* rock-salt PbTe in Fm-3m: HSE06 calculated lowest direct band-gap energy E_dir 1.038 eV [expt.: smallest direct gap 0.32 eV (rocksalt, 300 K, direct)]